## WCo4 (I4/m)
HISS results
net magnetic moment μ: 1.16 μB/atom

## tetragonal TaCo2Ni (I-4m2), +1.5% shear deformation between [100] and [001]
HSE06 results
calculated energy band gap: 0.00 eV